MoOs (P-6m2), (11-20) surface, 8.3 Å film by PBEsol → mean nearest-neighbour (NN) spacing 2.568 angstrom, distance between the top and bottom atomic planes of the slab 6.723 angstrom, minimum interatomic distance 2.531 angstrom